DFT (LDA) gives triclinic MgMn2P2O8F2 in P-1 a maximum local spin moment of 3.833 μ_B.
MACE-MPA-0 (machine-learned potential) predicts that a Ga-on-Zn substitution (GaZn) (site 2 of 3) in Zn2SiO4-V in Imma (on 1 of 8 sublattice sites) has an energy of substitution of 0.14 eV.
r²SCAN+rVV10 predicts that the (10-10) facet of rhombohedral BaRh2Sb in R-3m (7.8 Å thick film) has a surface formation energy of 1.25 J/m^2.
vdW-DF2 gives a Ge-on-Co substitution (GeCo) in tetragonal CoSn2 in I4/mcm (on 1 of 8 sublattice sites) (remark: doubtful: it includes the strain energy of another functional's geometry) an energy of substitution of 0.67 eV.
HISS predicts that the (100) surface of Rh3In in I4/mmm (5.9 Å film) has an electron work function of 4.86 eV.
DFT-r2SCAN gives a neutral As-on-P antisite in In4PAs2Sb in P-42m (32-atom cell, from the pure elements) a defect formation enthalpy ΔH_f of -0.11 eV.
DFT-PBEsol predicts that a neutral N vacancy (next to 4 In and 2 Sc) in YSc3In2N6 in P2/m (24-atom cell) has a calculated HOMO-LUMO energy gap ΔE_HL of 0.000 eV.
DFT-HSE06 predicts that the (100) surface of In4GaTe4Se in Imm2 (4.3 Å film) has a calculated band-gap energy of 0.00 eV.
PET-OMAD-S (machine-learned potential) predicts that the (001) facet of tetragonal Ta2Pt in I4/mmm (12.7 Å thick film) has a surface formation energy of 3.40 J/m^2.
DFT-HSE06 predicts that monoclinic RbAlSe2 in C2/c has a calculated band-gap energy of 3.60 eV.
DFT-PBEsol gives a Ni-on-Pd substitution (NiPd) (4-fold site) in orthorhombic Sr2Pd3ZnSi4 in C222 (on 1 of 9 sublattice sites) a DOS near E_F (about ±0.4 eV) of 0.415 states/eV per atom.
DFT-PBEsol predicts that a (110)-oriented slab of Ga2NP (thickness t ≈ 9 Å (ordered-cell indices), Sb substitution at the outermost P sites) has an ionization energy of 5.24 eV.
DFT-HSE06 gives stannite Cu2ZnGeS4 in I-42m a calculated largest E_g near the Fermi energy of 1.698 eV and a calculated HOMO-LUMO energy gap ΔE_HL of 1.698 eV. Experiment gives it a band gap of 2.25 eV (stannite, 300 K, direct).
DFT-r2SCAN predicts that Fe2ZnAl in I-4m2 has a DOS near E_F (about ±0.2 eV) of 0.532 states/eV per atom, a mean Fermi velocity ⟨v_F⟩ of 4.483 10⁵ m/s, a spin polarization near E_F of -50.07 % and a maximum local spin moment of 2.681 μ_B.
DFT-HSE06 predicts that a S-on-O substitution (S_O) (site 3 of 6) in monoclinic BaV3O8 in P2_1/m (on 1 of 32 sublattice sites) has an energy of substitution of 3.79 eV.
DFT-HSE06 predicts that a (10-10)-oriented slab of Sc2Co3Al (thickness t ≈ 9 Å (ordered-cell indices), Ir substitution at the outermost Co sites) has a DOS near E_F (about ±0.2 eV) of 0.373 states/eV per atom, a spin polarization near E_F of 26.24 % and a maximum local spin moment of 1.816 μ_B.
DFT-HSE06 gives rhombohedral K2FeRuO6 in R3m (remark: doubtful: it includes the strain energy of another functional's geometry) a formation enthalpy of -1.15 eV per atom.
DFT (LDA) gives trigonal CsCaSbCl6 in P312 a calculated largest E_g near the Fermi energy of 3.432 eV and a calculated HOMO-LUMO energy gap ΔE_HL of 3.432 eV.
r²SCAN+rVV10 predicts that a Te-on-I substitution (TeI) (site 2 of 2) in rhombohedral K2NaYI6 in R3 (on 1 of 18 sublattice sites) has a calculated largest E_g near the Fermi energy of 2.311 eV and a calculated HOMO-LUMO energy gap ΔE_HL of 0.668 eV.
DFT-HSE06 predicts that trigonal K3H2F in P-3m1 has a length of lattice vector a of 3.924 angstrom, a length of lattice vector c of 9.633 angstrom, a mass per unit volume of 1.788 g/cm3, an average distance from each atom to its closest neighbor of 2.764 angstrom and an average distance d_avg from F to the 6 nearest atoms of 2.723 angstrom.
PET-OMAD-S (machine-learned potential) gives tetragonal TiRh5Ga4 in P4/mmm a lowest zone-center optical phonon frequency (negative if imaginary) of 54.31 cm-1.
DFT-r2SCAN gives the (100) facet of monoclinic Co2PtNi3Al6 in P2/m (12.2 Å thick film) a surface formation energy of 1.97 J/m^2.
DFT-r2SCAN predicts that a neutral missing W atom (VW) in B2 WMo (W-rich limit, 32-atom supercell) has a defect formation enthalpy ΔH_f of 3.39 eV.
DFT-HSE06 gives the (010) facet of orthorhombic RbBa2TaO5 in Immm (12.9 Å thick film) an average distance from each atom to its closest neighbor of 2.205 angstrom, an extent of the slab's atomic coordinates along the surface normal of 12.06 angstrom and a minimum interatomic distance of 1.927 angstrom.